First-principles data

MgAg2 (Cmcm) by PET-OMAD-S (machine-learned potential) => heat of formation -0.2 eV per atom
TiGeSi (C2/c) by PBEsol (remark: doubtful: it includes the strain energy of another functional's geometry) => heat of formation -0.6 eV per atom
Ta2NbGe6 (C222) by PBE+rVV10L (remark: doubtful: it includes the strain energy of another functional's geometry) => heat of formation -0.3 eV per atom
InZrCN (P4/mmm) by PBE => heat of formation -0.1 eV per atom
ordered Hf0.25Zr0.25Ti0.5O2 (C222) by PBEsol => heat of formation -3.3 eV per atom
ordered KCuCl1.5Br1.5 (Cm) by PET-OMat-S (machine-learned potential) => heat of formation -1.1 eV per atom
Sc2YInO6 (R3) by PBEsol => heat of formation -3.1 eV per atom
Ni2CuZn (Fm-3m) by LDA (remark: doubtful: it includes the strain energy of another functional's geometry) => heat of formation -0.1 eV per atom
ordered Hf0.5Zr0.5SeTe (C2/m), nanosheet, 1 monolayer by PBE+D3(BJ) => heat of formation -1.0 eV per atom
Cs2AgInBr2Cl4 (I4/mmm) by PBE+D3(BJ) => heat of formation -1.5 eV per atom
ScHf3ZrAlN2 (P3m1) by PBEsol => heat of formation -1.1 eV per atom
MoNi4 (I4/m) by vdW-DF2 => heat of formation -0.1 eV per atom
monteponite (cadmium(II) oxide) by r2SCAN+D3(BJ) (remark: doubtful: it includes the strain energy of another functional's geometry) => heat of formation -1.3 eV per atom; vs measured: formation enthalpy = -258.2 kJ/mol (monteponite)
HfPd2 (I4/mmm) by PBE => heat of formation -0.8 eV per atom
HfTi2Nb3C3N3 (Cm) by PW91 (remark: doubtful: it includes the strain energy of another functional's geometry) => heat of formation -1.2 eV per atom
tantalum(IV) sulfide (TaS2) (R-3m) by r2SCAN+rVV10 (remark: doubtful: it includes the strain energy of another functional's geometry) => heat of formation -1.2 eV per atom; vs measured: TaS2 (phase not stated): formation enthalpy = -84.6 kcal/mol (298 K)
dizirconium silicide (Zr2Si) (I4/mcm) by PET-OMat-S (machine-learned potential) => heat of formation -0.8 eV per atom; vs measured: formation enthalpy = -210 kJ/mol (298 K)
Mg3TeSe2 (Cmc21) by r2SCAN+D3(BJ) => heat of formation -1.3 eV per atom
ordered K3AuSi2.5Ge1.5 (Pm) by WC (remark: doubtful: it includes the strain energy of another functional's geometry) => heat of formation -0.2 eV per atom
Ga4Al3BN4As4 (P3m1) by PBE (remark: doubtful: it includes the strain energy of another functional's geometry) => heat of formation -0.2 eV per atom
Zr3S2Se2Te2 (C2) by r2SCAN+D3(BJ) => heat of formation -1.5 eV per atom
Sn2Si3Ge11 (Pm) by PBEsol => heat of formation 0.1 eV per atom
SnSi3 (Pmn21) by r²SCAN => heat of formation 0.1 eV per atom
NbSTe (R3m), sheet, 1 layer by vdW-DF-C09 => heat of formation -0.7 eV per atom